Simulation summary

r²SCAN+rVV10 predicts that Cu3P (P63/mmc) has an E_f of 0.0 eV/atom. Measurements on Cu3P (P63cm) find a formation enthalpy of -151.5 kJ/mol (298 K). DFT (r2SCAN) gives NbTiB2 (Cmcm) an E_f of -0.9 eV/atom. rev-vdW-DF2 predicts that Nb3Se2 (I4/mmm) has an E_f of -0.6 eV/atom. DFT (r2SCAN) predicts that PdLa2CaO6 (P2_1/c) has an E_f of -2.7 eV/atom. hybrid DFT (HSE06) predicts that Sn15PdMg7PbO40 (Pm) has an E_f of -1.8 eV/atom. DFT (r2SCAN) gives Nb5In4CuO20 (P2/c) an E_f of -2.4 eV/atom. DFT-PBEsol gives Hf2N2Te (P-3m1) an E_f of -1.5 eV/atom. hybrid DFT (HSE06) predicts that Mg38GeO40 (Cmmm) has an E_f of -2.7 eV/atom.